Computed values

Hf1 O8 Si1 Sn2 [#47] by MACE-MPA-0 (machine-learned potential) => E$_{form}$ -2.4 eV/atom
Cd3 O4 Zn1 [#215] by MACE-MPA-0+D3(BJ) (machine-learned potential) => E$_{form}$ -1.2 eV/atom
3R-NbS2 [R3m] by DFT (LDA) (remark: doubtful: it includes the strain energy of another functional's geometry) => E$_{form}$ -1.2 eV/atom; vs experiment: NbS2 (phase not stated): formation enthalpy -356 kJ/mol, or -1.23 eV/atom (298.15 K)
HfZrSnGeO8 [Pm] by PW91 (remark: doubtful: it includes the strain energy of another functional's geometry) => E$_{form}$ -2.5 eV/atom